1. Al₂Ga₂NP₃ (space group Fmm2, #42): DFT-PBE total energy with respect to the C2-ordered phase 0.130 meV/atom
2. CuPt (space group C2, #5): PET-OMat-S (machine-learned potential) total energy with respect to the R3̄m-ordered phase 60.09 meV/atom
3. ordered Ge₀.₂₅Si₀.₇₅O₂ (space group P3, #143), (101̄0) in-plane biaxial strain of +2%: DFT-PBE unit-cell edge length c 9.021 Å, ρ_calc 2.284 g/cm³, mean nearest-neighbor separation 1.651 Å, minimum first-shell coordination distance d_min of O 1.635 Å, maximum first-shell O–neighbour separation r_max 1.771 Å, out-of-plane strain normal to (101̄0) -0.714 %
4. TiTa2Nb2N5 (space group R3m), at 4 GPa: DFT (r2SCAN) density of states N(E) averaged over approximately E_F ± 0.2 eV 0.435 states/eV per atom
5. K₃PCl₆ (space group Fm3̄m, #225): DFT (LDA) (remark: doubtful: it includes the strain energy of another functional's geometry) formation energy from the elements -1.65 eV atom⁻¹
6. Al₂NiPt (space group P4/mmm, #123), strained +1.12% in shear between [010] and [001]: DFT-PBEsol frequency of the lowest Γ-point optical mode (negative values denote imaginary frequencies) 110.3 1/cm
7. Ga3AlN4 (space group P3m1), +2% biaxial strain in the (0001) plane: PET-MAD-S 1.6 (machine-learned potential) total energy per atom referenced to zero strain 11.68 meV/atom, direction-averaged in-plane stress σ_ip (positive for tension) 8.157 GPa
8. NiCuIn (space group P3m1), at 5 GPa: DFT (r2SCAN) density of states N(E) averaged over approximately E_F ± 0.4 eV 0.464 states/eV per atom
9. copper aluminum ditelluride (CuAlTe₂) (space group P3m1, #156): DFT-PBEsol volume per atom 27.0 Å³/atom
10. TiTaN (space group Cmmm), +1.8% shear strain between [100] and [001]: DFT-PBEsol density of states N(E) averaged over approximately E_F ± 0.2 eV 0.551 states/eV per atom
11. ordered Ge₀.₂₅Si₀.₇₅ (space group C2/m, #12), at a pressure of 1 GPa: HSE06@PBE calculated E_g (direct) 1.431 eV
12. InAu₂ (space group P6₃/mmc, #194): DFT-PBEsol volume per atom 18.6 Å³/atom
13. ordered Hg₀.₅Zn₀.₅Se (space group P3m1, #156), under biaxial strain of +1.6% in the (101̄0) plane, other dimensions fixed: AM05 (remark: doubtful: the gap is so narrow that the bands may be crossed or inverted) calculated E_g (direct) 0.037 eV
14. ordered Cd₀.₄Zn₀.₆S (space group R3m, #160), (112̄0) in-plane biaxial strain of -2%: DFT-PBEsol unit-cell edge length c 47.57 Å, ρ_calc 4.607 g/cm³, mean nearest-neighbor separation 2.338 Å, minimum first-shell coordination distance d_min of Zn 2.294 Å, maximum first-shell Zn–neighbour separation r_max 2.363 Å, out-of-plane strain normal to (112̄0) 2.149 %
15. CoFe₄Mn₃ (space group C2/m, #12): DFT-PBE (remark: doubtful) net spin moment 1.70 μB per atom
16. half-Heusler BiNiLu (space group F4̄3m, #216), lattice fixed to that of MgNiBi: PW91 max. atomic spin moment m_s 0.000 μB